Simulation summary

Within HSE06-D3(BJ)//r²SCAN+rVV10, a neutral Bi atom on As's site in clean GaAs(001) with the β2(2×4) reconstruction (2.55 nm² surface cell) (remark: r2SCAN+rVV10 missed its lab check) is found to have a layer-7-to-top-layer segregation energy, negative if favourable of -0.94 eV, a segregation energy from the seventh atomic layer to the third atomic layer (a fourfold site) (negative if favourable) of -0.40 eV, a segregation energy from the seventh atomic layer to the third atomic layer (a threefold site next to one anion) (negative if favourable) of -1.02 eV and an E_seg(L7→L5), negative for favourable segregation of -0.20 eV.